DFT results

| Compound | Symmetry | Case | Method | Calculated bandgap energy [eV] |
|---|---|---|---|---|
| As6 Sc5 Ti1 | C2/m | - | BEEF-vdW | 0.00 |
| Al3 Ga1 In1 Sb5 | Imm2 | (010) surface plane, film 8.8 angstroms in thickness | HSEsol | 1.21 |
| B6 Ba1 | Pm3̄m | (311) surface plane, film 5.1 angstroms in thickness | HSE06 | 0.38 |
| Co4 Ni2 Ru1 | I4mm | (100) surface plane, film 3.8 angstroms in thickness | PBEsol | 0.00 |
| γ-PdCl2 | P21/c | sheet, 1 layer | rVV10 | 0.88 |
| Pd3 Te1 | - | thin (110)-oriented layer, ca. 14 Å thick | HSEsol | 0.00 |
| Hf2Zr3C2N3 | I4/mmm | (110) surface, 9.2 Å film | PBEsol | 0.00 |
| Mn3 Ni1 | I4/mmm | (100) surface plane, film 3.5 angstroms in thickness | HISS | 0.00 |